First-principles data

At the r²SCAN level, LiNbCoAl [P4_2/mmc] shows a density ρ of 5.757 g cm⁻³ and a mean distance to the closest neighbouring atom of 2.591 Å.
According to r²SCAN, SrCrSi4O10 [P4/ncc] has a magnetic moment of 0.25 μB per atom.
At the PET-OMat-S (machine-learned potential) level, Ba2ZnAg3Sn4 [P-4m2] shows a frequency of the lowest Γ-point optical mode (negative values denote imaginary frequencies) of 18.51 cm-1.
At the r²SCAN level, MoZr2TiN2 [Amm2] shows a reflectivity R(λ = 589 nm) of 51.82 %, a RI at 589 nm of 3.264, a k at 589 nm of 2.986, a RI at 193 nm of 1.821 and a k at 193 nm of 2.222.
According to GGA-PBEsol, Sr4MgO5 [I4/m] has a density ρ of 4.870 g cm⁻³, a mean distance to the closest neighbouring atom of 2.356 Å, a cell length a of 7.843 Å, a c lattice constant of 5.042 Å and a ⟨d⟩ from the Mg site to its 6 NNs of 2.350 Å.
At the r²SCAN level, Ti2NbVO8 [P2/m] (+1.5% biaxial strain in the (001) plane) shows a maximum distance from V to its first-shell neighbors of 2.006 Å and a perpendicular strain ε⊥ along the (001) normal of -1.706 %.
At the MS1 level, ordered Cd0.75Hg0.25Te [Pmm2] (remark: doubtful: it includes the strain energy of another functional's geometry) shows a ΔE vs. I-42m order of -0.478 meV per atom.
According to rMGGAC, ordered Cs1.5K0.5AgAs [Pm] (on the lattice of Cs3KAg2P2) (remark: doubtful) has a CBM effective mass of 0.52 m₀.
According to PET-MAD-S 1.6 (machine-learned potential), ordered FrNa0.5Li0.5Se [P-4m2] (-3% uniaxial strain along [100]) has a mean atomic volume of 32.7 A^3/atom.
At the r²SCAN level, ordered GaP0.5As0.375Sb0.125 [P3m1] (+2% uniaxial strain along [11-20], other dimensions held) shows a calculated band gap of 0.00 eV.
At the GGA-PBEsol level, Ba2MnNbO6 [Fm-3m] (remark: not the ground state) shows a mean atomic volume of 13.0 A^3/atom.
According to HSE, TaRh [P4/mmm] has an electronic density of states near the Fermi level (within about 0.2 eV) of 0.578 states/eV per atom and a mean Fermi speed of 8.192 10⁵ m/s.
According to GGA-PBEsol, Ba2P2O7 [C2/m] has a CBM effective mass of 0.50 m₀.
According to CAM-B3LYP, ordered Rb1.5K0.5ZnPb [Pm] has a calculated direct gap Eg,dir of 2.913 eV.
At the PET-MAD-S 1.6 (machine-learned potential) level, Hf2RhCu3 [P4mm] shows an elastic stiffness c44 of 53.80 GPa and a Poisson's ratio (Hill) of 0.385.
At the r²SCAN level, In3Ag2Co2Sb3 [P3m1] (-3.6% uniaxial strain along [1-100]) shows a mean ε_trans of 1.508 %.